Calculated properties

We ran HSE06 on r²SCAN geometries on an O atom (bonded to 3 In and 1 Zn; 3.59 Å from the defect) at interstitial H (charge +1; as a hydroxyl; nearest metals Zn at 2.4 Å, Ga at 2.5 Å, In at 2.6 Å, In at 2.9 Å and Ga at 3.0 Å) in amorphous phase of In-Ga-Zn-O with 3:2:1 cation stoichiometry (remark: such values missed their lab check; a learned potential made the glass) and found that its C_Q (e²qQ/h) of ¹⁷O is 3.59 MHz.
When an O atom (bonded to 2 In and 1 Zn; 2.95 Å from the defect) at interstitial H (charge -1; as H on metal; nearest metals Zn at 1.8 Å, In at 1.9 Å, Zn at 2.5 Å, In at 2.7 Å and Ga at 3.3 Å) in amorphous phase of In-Ga-Zn-O with 3:1:2 cation stoichiometry is calculated with LAK on r²SCAN geometries (remark: such values missed their lab check; a learned potential made the glass; usually not the lowest form at this charge; includes a lasting rearrangement of the glass), the C_Q (e²qQ/h) of ¹⁷O is 5.21 MHz.
When an O atom (bonded to 1 In, 1 Ga and 1 Zn; 2.82 Å from the defect) at an O vacancy holding one H (charge -1; as H on metal; the missing O was bonded to 2 Ga and 1 Zn; nearest metals Zn at 1.5 Å, Ga at 1.7 Å, Ga at 2.1 Å, In at 3.3 Å and In at 3.8 Å) in amorphous InGaZnO4 of low density (5.24 g/cm³) is calculated with LAK on r²SCAN geometries (remark: such values missed their lab check; a learned potential made the glass; metals trap two of the electrons, and in HSE06 such forms are almost never as stable as charge +1), the C_Q (e²qQ/h) of ¹⁷O is 5.13 MHz.
When an O atom (bonded to 1 In and 3 Zn at 1.94 to 2.31 Å) in amorphous indium-zinc oxide (1:2 In:Zn) (quenched structure 1, no defects) is calculated with LAK on r²SCAN geometries (remark: such values missed their lab check; a learned potential made the glass; the sign means little, as η is near 1), the C_Q (e²qQ/h) of ¹⁷O is 1.89 MHz.
When an O atom (bonded to 4 In; 3.13 Å from the defect) at an O vacancy holding one H (charge +1; as H on metal; the missing O was bonded to 4 In and 1 Zn; nearest metals Zn at 1.9 Å, In at 2.4 Å, In at 2.6 Å, In at 2.8 Å and In at 2.8 Å) in amorphous indium-zinc oxide (5:1 In:Zn) is calculated with LAK on r²SCAN geometries (remark: such values missed their lab check; a learned potential made the glass), the C_Q (e²qQ/h) of ¹⁷O is 1.10 MHz.
When an O atom (bonded to 2 In and 2 Ga; 2.72 Å from the defect) at an O vacancy holding one H (charge -1; as H on metal; the missing O was bonded to 1 In, 1 Ga and 2 Zn; nearest metals Ga at 1.5 Å, In at 1.9 Å, Zn at 2.2 Å, In at 3.0 Å and In at 3.6 Å) in amorphous phase of In-Ga-Zn-O with 2:1:2 cation stoichiometry is calculated with LAK on r²SCAN geometries (remark: such values missed their lab check; a learned potential made the glass; metals trap two of the electrons, and in HSE06 such forms are almost never as stable as charge +1), the C_Q (e²qQ/h) of ¹⁷O is -2.66 MHz.
When an O atom (bonded to 1 In, 1 Ga and 2 Zn; 3.79 Å from the defect) at an O vacancy holding two H (charge +2; as one H on metal and a hydroxyl; the missing O was bonded to 1 Ga and 3 Zn; nearest metals Ga at 1.7 Å, Zn at 2.1 Å, Zn at 2.2 Å, Zn at 2.7 Å and Ga at 3.0 Å) in amorphous phase of In-Ga-Zn-O with 1:3:2 cation stoichiometry is calculated with r2SCAN meta-GGA (remark: such values missed their lab check; a learned potential made the glass; includes a lasting rearrangement of the glass), the C_Q (e²qQ/h) of ¹⁷O is -1.53 MHz and the EFG asymmetry parameter η is 0.69.
When an O atom (bonded to 1 In and 2 Ga at 1.85 to 2.15 Å) in amorphous In-Ga-Zn oxide (In:Ga:Zn = 2:2:1) (defect-free, quenched sample 6) is calculated with r2SCAN meta-GGA (remark: such values missed their lab check; a learned potential made the glass), the C_Q (e²qQ/h) of ¹⁷O is 5.00 MHz and the EFG asymmetry parameter η is 0.43.
We ran LAK on r²SCAN geometries on an O atom (bonded to 3 In; 2.53 Å from the defect) at interstitial H (charge -1; as H on metal; nearest metals In at 1.9 Å, In at 2.2 Å, In at 2.5 Å, In at 2.6 Å and Zn at 3.2 Å) in amorphous phase of In-Ga-Zn-O with 4:1:1 cation stoichiometry (remark: such values missed their lab check; a learned potential made the glass; usually not the lowest form at this charge; includes a lasting rearrangement of the glass) and found that its C_Q (e²qQ/h) of ¹⁷O is 4.16 MHz.
When an O atom (bonded to 2 In and 1 Zn; 2.79 Å from the defect) at an O vacancy (charge +2; the missing O was bonded to 2 In and 2 Zn; nearest metals Zn at 2.3 Å, In at 2.5 Å, Zn at 2.6 Å, In at 3.1 Å and In at 3.3 Å) in amorphous phase of In-Ga-Zn-O with 4:2:3 cation stoichiometry is calculated with LAK on r²SCAN geometries (remark: such values missed their lab check; a learned potential made the glass), the C_Q (e²qQ/h) of ¹⁷O is 5.83 MHz.
When an O atom (bonded to 4 Ga; 3.74 Å from the defect) at an O vacancy holding two H (charge +2; as one H on metal and a hydroxyl; the missing O was bonded to 3 Ga; nearest metals Ga at 1.8 Å, Ga at 1.8 Å, Ga at 2.6 Å, Ga at 3.1 Å and Ga at 3.5 Å) in amorphous-phase Ga$_{2}$O$_{3}$ is calculated with LAK on r²SCAN geometries (remark: such values missed their lab check; a learned potential made the glass; the sign means little, as η is near 1), the C_Q (e²qQ/h) of ¹⁷O is 2.70 MHz.
We ran LAK on r²SCAN geometries on an O atom (bonded to 4 In; 2.87 Å from the defect) at an O vacancy holding two H (charge 0; as two H on metals; the missing O was bonded to 3 In; nearest metals In at 1.7 Å, In at 2.3 Å, In at 2.3 Å, In at 3.1 Å and In at 3.6 Å) in amorphous phase of In-Ga-Zn-O with 10:1:1 cation stoichiometry (remark: such values missed their lab check; a learned potential made the glass) and found that its C_Q (e²qQ/h) of ¹⁷O is 2.20 MHz.
We ran r2SCAN meta-GGA on an O atom (bonded to 4 In; 2.90 Å from the defect) at an O vacancy holding one H (charge +1; as H on metal; the missing O was bonded to 3 In; nearest metals In at 2.0 Å, In at 2.1 Å, In at 2.2 Å, In at 3.7 Å and In at 3.7 Å) in amorphous indium-gallium oxide (3:1 In:Ga) (remark: such values missed their lab check; a learned potential made the glass) and found that its C_Q (e²qQ/h) of ¹⁷O is 3.51 MHz and its EFG asymmetry parameter η is 0.24.
When an O atom (bonded to 1 In and 2 Ga; to 2 In and 2 Ga without the defect; 3.33 Å from the defect) at interstitial H (charge -1; as a hydroxyl; nearest metals In at 2.6 Å, In at 2.8 Å, Ga at 2.9 Å, Ga at 3.0 Å and Ga at 3.4 Å) in amorphous In-Ga oxide (In:Ga = 1:2) is calculated with HSE06 on r²SCAN geometries (remark: such values missed their lab check; a learned potential made the glass; metals trap two of the electrons, and in HSE06 such forms are almost never as stable as charge +1; the sign means little, as η is near 1), the C_Q (e²qQ/h) of ¹⁷O is 3.96 MHz.
When an O atom (bonded to 3 In; 3.03 Å from the defect) at an O vacancy (charge +2; the missing O was bonded to 1 In and 2 Ga; nearest metals Ga at 2.1 Å, In at 2.4 Å, Ga at 2.6 Å, In at 3.3 Å and In at 3.3 Å) in amorphous indium-gallium oxide (2:1 In:Ga) is calculated with HSE06 on r²SCAN geometries (remark: such values missed their lab check; a learned potential made the glass), the C_Q (e²qQ/h) of ¹⁷O is 2.57 MHz.
When an O atom (bonded to 2 In and 2 Zn at 2.07 to 2.15 Å) in amorphous indium-zinc oxide (1:3 In:Zn) (quenched structure 2, no defects) is calculated with r2SCAN meta-GGA (remark: such values missed their lab check; a learned potential made the glass), the C_Q (e²qQ/h) of ¹⁷O is 3.59 MHz and the EFG asymmetry parameter η is 0.47.
When an O atom (bonded to 1 In and 2 Ga at 1.85 to 2.11 Å) in amorphous indium-gallium oxide (1:1 In:Ga) (quenched structure 4, no defects) is calculated with HSE06 on r²SCAN geometries (remark: such values missed their lab check; a learned potential made the glass), the C_Q (e²qQ/h) of ¹⁷O is 5.87 MHz.
When an O atom (bonded to 1 Ga and 2 Zn; 2.67 Å from the defect) at an O vacancy holding two H (charge 0; as two H on metals; the missing O was bonded to 1 In and 3 Zn; nearest metals Zn at 1.8 Å, In at 2.1 Å, Zn at 2.1 Å, Zn at 2.6 Å and Zn at 3.5 Å) in amorphous In-Ga-Zn oxide (In:Ga:Zn = 1:1:2) is calculated with HSE06 on r²SCAN geometries (remark: such values missed their lab check; a learned potential made the glass), the C_Q (e²qQ/h) of ¹⁷O is 4.96 MHz.
We ran LAK on r²SCAN geometries on an O atom (bonded to 4 In at 2.13 to 2.30 Å) in amorphous phase of In-Ga-Zn-O with 5:1:3 cation stoichiometry (quenched structure 2, no defects) (remark: such values missed their lab check; a learned potential made the glass) and found that its C_Q (e²qQ/h) of ¹⁷O is -2.64 MHz.
When an O atom (bonded to 1 Ga and 3 Zn at 1.88 to 2.11 Å) in amorphous gallium-zinc oxide (1:5 Ga:Zn) (quenched structure 2, no defects) is calculated with HSE06 on r²SCAN geometries (remark: such values missed their lab check; a learned potential made the glass), the C_Q (e²qQ/h) of ¹⁷O is 2.43 MHz.
When an O atom (bonded to 1 In, 1 Ga and 2 Zn; to 1 In, 1 Ga and 1 Zn without the defect; 3.00 Å from the defect) at an O vacancy holding one H (charge -1; as H on metal; the missing O was bonded to 2 In, 1 Ga and 1 Zn; nearest metals In at 2.0 Å, Zn at 2.0 Å, Ga at 2.5 Å, In at 2.6 Å and Zn at 3.1 Å) in amorphous In-Ga-Zn oxide (In:Ga:Zn = 1:3:6) is calculated with HSE06 on r²SCAN geometries (remark: such values missed their lab check; a learned potential made the glass; the structure isn't a minimum in HSE06; metals trap two of the electrons, and in HSE06 such forms are almost never as stable as charge +1; includes a lasting rearrangement of the glass), the C_Q (e²qQ/h) of ¹⁷O is 2.99 MHz.
We ran r2SCAN meta-GGA on an O atom (bonded to 2 In and 1 Ga; 3.66 Å from the defect) at an O vacancy holding one H (charge -1; as H on metal; the missing O was bonded to 2 In and 1 Ga; nearest metals In at 1.9 Å, Ga at 2.1 Å, In at 2.3 Å, Zn at 2.7 Å and Zn at 3.2 Å) in amorphous In-Ga-Zn oxide (In:Ga:Zn = 2:1:1) (remark: such values missed their lab check; a learned potential made the glass; it may ionize in a larger cell; metals trap two of the electrons, and in HSE06 such forms are almost never as stable as charge +1) and found that its C_Q (e²qQ/h) of ¹⁷O is 5.89 MHz and its EFG asymmetry parameter η is 0.65.
We ran r2SCAN meta-GGA on an O atom (bonded to 3 Ga and 1 Zn; 3.06 Å from the defect) at interstitial H (charge +1; as a hydroxyl; nearest metals Ga at 2.5 Å, In at 2.7 Å, Ga at 2.8 Å, In at 3.1 Å and Ga at 3.2 Å) in amorphous phase of In-Ga-Zn-O with 1:4:1 cation stoichiometry (remark: such values missed their lab check; a learned potential made the glass) and found that its C_Q (e²qQ/h) of ¹⁷O is 3.05 MHz and its EFG asymmetry parameter η is 0.42.
We ran LAK on r²SCAN geometries on an O atom (bonded to 1 In and 2 Ga; 3.19 Å from the defect) at an O vacancy (charge 0; the missing O was bonded to 1 In and 2 Ga; nearest metals Ga at 1.4 Å, Ga at 1.7 Å, In at 2.3 Å, Ga at 3.5 Å and Zn at 3.6 Å) in amorphous In-Ga-Zn oxide (In:Ga:Zn = 2:3:1) (remark: such values missed their lab check; a learned potential made the glass) and found that its C_Q (e²qQ/h) of ¹⁷O is 5.71 MHz.